Hf(Te) in vacancy-ordered double perovskite cesium tellurium iodide (sublattice concentration 1/4) was studied in PET-MAD-S 1.6 (machine-learned potential), where its ΔE_sub equals -4.58 eV. The (100) surface of Co2NiSi6 (Immm) (3.8 Å film) was studied in LDA, where its vacuum work function equals 4.89 eV. cubic Sn₃Si₅ (P4̄3m) was studied in HSE06@PBE, where its theoretical largest E_g near the Fermi energy equals 0.916 eV and its theoretical E_LUMO − E_HOMO equals 0.916 eV. Within PBEsol, a neutral In vacancy in InGaZnO4 (R3m) (28-atom cell, from the pure elements) is found to have an E_f of 8.67 eV. Within PET-OMat-S+D3(BJ) (machine-learned potential), a neutral Hf interstitial in HfSn2S5Se (P3m1) (36-atom cell, from the pure elements) is found to have an E_f of -2.21 eV. the orthorhombic NbWMo₂ (0 1 0) surface (Cmm2) (9.1 Å thick film) was studied in r2SCAN, where its vacuum work function equals 4.60 eV. Within PBE, trigonal Ag₂In₃ (P3̄m1) is found to have a D(E) averaged from about 0.2 eV below to about 0.2 eV above E_F of 0.407 states/eV per atom. A freestanding sheet of rhombohedral WSeTe (R3m) (3-layer slab) was studied in r²SCAN+D3(BJ) (remark: doubtful), where its ionization energy equals 3.54 eV. Within PW91, triclinic Al₃InGa₂N₆ (P1) is found to have a theoretical E_g of 2.28 eV. A thin (110)-oriented layer of indium antimonide (roughly 11 angstroms thick) was studied in LDA, where its ionization energy equals 4.70 eV. Within PET-MAD-S 1.6+D3(BJ) (machine-learned potential), trigonal Ga₁₂Te₉SeS₂ (P31m) is found to have a formation energy of -0.49 eV/atom. Within PBEsol, monoclinic SnGeO₄ (P2₁/c) is found to have a formation energy of -1.73 eV/atom. Within WC, the B2 PtAl (1 1 0) surface (Pm3̄m) (6.6 Å thick film) is found to have a vacuum work function of 4.84 eV. Co2HfSi2 (I4/mmm) was studied in PBEsol, where its lattice parameter a equals 3.689 Å, its unit-cell parameter c equals 9.523 Å, its density ρ equals 9.035 g/cc, its mean nearest-neighbour distance equals 2.342 Å and its shortest nearest-neighbor distance equals 2.214 Å. Within PBEsol, monoclinic RuPtGeSi (P2₁) (remark: doubtful: it includes the strain energy of another functional's geometry) is found to have a formation energy of -0.46 eV/atom. Within PBEsol, a neutral Pb vacancy in Pb2TiNbO6 (P4/mmm) (30-atom cell) (remark: doubtful: the average over energy may be far from the value at the Fermi level itself, and can even change the other way) is found to have a D(E) averaged from about 0.4 eV below to about 0.4 eV above E_F of 0.136 states/eV per atom.